First-principles data

## F at the fcc Ir Σ5 (310)[001] symmetric tilt GB, segregation site: most open Ir, boundary area per solute atom = 0.94 nm²
r²SCAN results
remark: this method missed its lab check
solute binding energy relative to a substitutional site in bulk Ir, negative if bound: -1.74 eV